Calculated properties

| compound | symmetry | system | theory | remark | result | experimental value |
|---|---|---|---|---|---|---|
| Bi1 C2 In1 Nb4(11-20) | No. 187 | film 8.1 angstroms in thickness | HSE06 | doubtful: it includes the strain energy of another functional's geometry | surface energy γ 2.0 J/m2 | - |
| MgV5Ru6 | - | (001) film, about 13 Å thick ({110} on the underlying cubic axes), with Os for the outermost Ru | HSE03 | - | workfunction 5.1 eV | - |
| As2 Np1 | No. 129 | - | r2SCAN | - | near-Fermi-level density of states (DOS, window half-width ≈ 0.2 eV) 0.589 states/eV per atom; spin polarization ratio near the Fermi energy 52.66 %; largest atomic spin magnetic moment 3.126 μ_B | ordered moment = 1.45 μB (single crystal, for Np, ferromagnetic phase below 18 K, moments along c, neutron diffraction) |
| Cu1 Mg1 Pd1 Zr1(110) | No. 216 | film 13.6 angstroms in thickness | EAM (force field) | - | surface energy γ 1.4 J/m2 | - |
| TiSnPt2Se8 | - | Fe substituting for Pt (site 1 of 2) in a sheet, 1 in 6 | PBEsol | - | workfunction 5.4 eV | - |
| Co2 Cu4 Ni1 Pt1(11-20) | No. 156 | film 3.8 angstroms in thickness | r2SCAN+rVV10 | - | near-Fermi-level density of states (DOS, window half-width ≈ 0.2 eV) 0.581 states/eV per atom; spin polarization ratio near the Fermi energy -47.59 %; largest atomic spin magnetic moment 2.114 μ_B | - |
| Al3 Co3 Nb1 Ta1 | No. 99 | Ni replacing Co (next to 4 Al, 4 Co and 4 Ta), 1 of 12 replaced | PBEsol | - | substitution energy -0.1 eV | - |
| Ba1 Ca1 Mn1 Te3 | No. 63 | neutral Ca on the Ba site, supercell of 36 atoms | PBEsol+DMFT | not the ground state | largest long-lived d-shell local moment in the paramagnetic state 4.793 μ_B; maximum equal-time d-shell moment 4.816 μ_B | - |
| Ga1 In1 S2 Se1 | No. 36 | 2D form, number of layers: 3 | HSEsol | doubtful: the cell may not be fully relaxed | conduction band minimum below the vacuum level 4.5 eV | - |
| CoI3 | C2/m | sheet, 3 layers | rVV10 | doubtful | average electron effective mass 2.38 m_0 | - |
| Ta2Mo2S3Se5 | Cm | - | r2SCAN+D3(BJ) | - | near-Fermi-level density of states (DOS, window half-width ≈ 0.4 eV) 0.328 states/eV per atom | - |
| Fe4 Ta1 V1 | No. 216 | Ru replacing Fe, 1 of 16 replaced | rMS-RPBEl | doubtful | near-Fermi-level density of states (DOS, window half-width ≈ 0.4 eV) 0.991 states/eV per atom; spin polarization ratio near the Fermi energy -14.18 %; total spin magnetic moment of the cell 17.55 μ_B; largest atomic spin magnetic moment 1.736 μ_B | - |